Computed values

Crystal	Symmetry	System	Theory	Remark	ω_max(Γ) [cm-1]
NaAg4Cl5	I4/mmm	+1.5% uniaxial strain along [001]	DFT (PBEsol)	without LO-TO splitting	210